Simulation summary

At the DFT-HSE06 level, a substitutional nitrogen impurity (N_O) in low-density (4.75 g cm⁻³) amorphous InGaZnO4 (at an O site originally bonded to Ga at 1.84 Å, Ga at 2.02 Å, In at 2.25 Å, Zn at 2.35 Å, Fermi level at the conduction band minimum, against ½N2 and ½O2) (remark: a learned potential made the glass; not checked against measurements, and a related check on crystals missed; one site in one model) shows an E^f (q = +1) of 5.56 eV and an E^f (q = -1) of 3.72 eV.

At the PBEsol ΔSCF on r²SCAN+rVV10 geometries level, an O atom (bonded to C and Hf, and to Si of the surface; O-C 1.44 Å, O-Hf 2.14 Å, O-surface Si 1.75 Å) of intact adsorbed Hf(OMe)4 on dried amorphous SiO2, with strained, exposed Si and 1.4 free OH per nm² (coverage 0.69 per nm²) (remark: not checked against measurements; one small patch, and a learned potential made the glass; the surface is metastable, as it has a lower form; at best metastable, as a reacted form is lower) shows an O 1s core-electron binding energy shift (ΔCEBE) relative to O bonded to both C and Hf in gas-phase tetramethoxyhafnium of 2.43 eV.